Calculated properties

Crystal, Space group, Functional, Result
Zr6In5Al, Immm, r²SCAN, elastic constant (C11) 150 GPa; elastic constant (C12) 73.7 GPa; elastic constant (C13) 83.5 GPa; elastic constant (C22) 157 GPa; elastic constant (C23) 72.8 GPa; elastic constant (C33) 151 GPa
La5NiZn4, P4/mmm, r²SCAN, absorption of a small sphere in water (400 to 700 nm) 19 μm²/μm³; absorption of a small sphere in water (700 to 1350 nm) 5.5 μm²/μm³